crystal, space group, method, remark, result
I41/amd WB(001) on Pmn21 Ag3PS4(010), -, r2SCAN+rVV10 with HSE06 band edges, this method failed a lab check: a barrier's change between two metals on one substrate, n-type Schottky barrier height 1.03 eV; p-type Schottky barrier height 1.26 eV
"cubic Ta(110) on hexagonal InN(0001)A, coincidence cell 2", -, r2SCAN+rVV10, this method failed a lab check: work of separation, work of separation 4.19 J m⁻²
Lu3Si5 on BP(001), -, r2SCAN with HSE06 band edges, this method failed a lab check: a barrier's change between two contacts on one III–V crystal; this method failed a lab check: a barrier's change between two nitrides or other such compounds on Si or Ge, n-type Schottky barrier height 1.20 eV; p-type Schottky barrier height 0.749 eV
cubic Au(100) on cubic Ca₄Al₆O₁₃(100), -, r2SCAN+rVV10, this method failed a lab check: work of separation, work of separation 0.624 J m⁻²
Pmc21 AlInN2(100) [wurtzite (11-20)] on I-4 ZnGa2Se4(100), -, r2SCAN+rVV10 with HSE06 band edges, -, valence-band offset (AlInN₂ minus ZnGa₂Se₄) 0.522 eV; conduction-band offset (AlInN₂ minus ZnGa₂Se₄) 0.609 eV
tetragonal ZnF₂(101) grown on orthorhombic Mg₂PN₃(100), -, r2SCAN+rVV10 with HSE06 band edges, -, valence-band offset (ZnF₂ minus Mg₂PN₃) -2.75 eV; conduction-band offset (ZnF₂ minus Mg₂PN₃) -1.75 eV
cubic NdS(100)/tetragonal Cu₂CdSnTe₄(001) contact, -, r2SCAN+rVV10 with HSE06 band edges, this method failed a lab check: a barrier's change between two metals on one substrate; 4f levels left out, n-type Schottky barrier height 0.487 eV; p-type Schottky barrier height 0.0250 eV
orthorhombic Mg₂NiO₃, #71, r2SCAN+rVV10, the crystal is unstable, energy released on reaction with solid magnesium 3.76 eV per Mg atom
hexagonal YbSi₂(101̄1) on tetragonal Ga₂AsP(100) [zincblende (110)], -, r2SCAN+rVV10, this method failed a lab check: work of separation, work of separation 1.30 J m⁻²
orthorhombic CaAg(010) on W(111) (Im3̄m), -, r2SCAN+rVV10, -, work of separation 2.46 J m⁻²; shortest interatomic distance across the interface 2.94 angstrom; contact potential difference (CPD) -1.31 eV
orthorhombic RuB₂(110) on monoclinic MgMoO₄(110), -, r2SCAN+rVV10, -, shortest interatomic distance across the interface 1.46 angstrom; interface dipole potential 1.14 eV
"cubic TmN(100) grown on tetragonal MgSb₂O₆(001), coincidence cell 2", -, r2SCAN+rVV10 with HSE06 band edges, 4f levels left out, valence-band offset (TmN minus MgSb₂O₆) 1.96 eV; conduction-band offset (TmN minus MgSb₂O₆) -0.377 eV
WTeSe/SnS van der Waals heterostructure, -, HSE06 with r2SCAN's spin-orbit shift, -, calculated energy gap of SnS 2.13 eV; calculated energy gap of WTeSe 1.49 eV
orthorhombic zirconium digermanide (ZrGe₂), #63, r2SCAN meta-GGA, -, E_f -0.63 eV per atom
rhombohedral RbLaO₂(101̄4) on cubic GaP(110), -, r2SCAN+rVV10, -, work of separation 0.661 J m⁻²; shortest interatomic distance across the interface 1.85 angstrom; interface dipole potential -2.12 eV
"Pmc21 AlInN2(100) [wurtzite (11-20)] on Cmcm Ta3N5(110), fit 2", -, r2SCAN+rVV10, -, work of separation 1.98 J m⁻²; shortest interatomic distance across the interface 1.87 angstrom; interface dipole potential 0.510 eV